Computed values

crystal	space group	theory	θ_D from elastic constants [K]
Zn4Se3Te	Amm2	DFT-PBEsol	258.6